DFT results

| Crystal | Space group | Case | Functional | Remark | Formation energy from the elements [eV/atom] |
|---|---|---|---|---|---|
| monoclinic Sn2CSi5 | Cm, no. 8 | - | MACE-MPA-0 (machine-learned potential) | - | 0.27 |
| trigonal W2Sn2SSe7 | P3m1, no. 156 | - | DFT-LDA | - | -0.28 |
| orthorhombic ordered Si0.5Ge0.5 | Imm2, no. 44 | - | GGA-PBEsol | - | 0.02 |
| orthorhombic BaSrCu2O4 | Amm2, no. 38 | - | GGA-PBE | - | -1.63 |
| tetragonal Cr4Mn4Ge7 | I4/mmm, no. 139 | - | GGA-PBE | - | 0.06 |
| trigonal GeHfO4 | P312, no. 149 | - | r2SCAN meta-GGA | - | -2.65 |
| trigonal AgCu2Au | P3m1, no. 156 | - | MACE-MPA-0 (machine-learned potential) | - | 0.06 |
| trigonal HfZrNbN3 | P-3m1, no. 164 | P-3m1 order with 0% unlike pairs | GGA-PBE | - | -1.49 |
| cubic Ag2CuSn | Fm-3m, no. 225 | - | GGA-PBE | doubtful: it includes the strain energy of another functional's geometry | 0.12 |
| tetragonal AsNbO4 | P-4m2, no. 115 | - | MACE-MPA-0 (machine-learned potential) | - | -1.87 |
| orthorhombic Zr2Nb3CN4 | Immm, no. 71 | - | optB88-vdW | doubtful: it includes the strain energy of another functional's geometry | -1.29 |
| AlB2-type WB2 | P6/mmm | - | revPBE | - | -0.07 |
| rhombohedral CdSiSeTe2 | R3m, no. 160 | - | rVV10 | - | -0.05 |
| cubic SmCo4Sb12 | Im-3, no. 204 | - | GGA-PBE | - | -0.23 |
| tetragonal Ag2CuIn | P4/mmm, no. 123 | - | GGA-PBEsol | - | 0.02 |
| Y2Sc2InN5 | C2/m | - | PET-OMat-S (machine-learned potential) | - | -1.41 |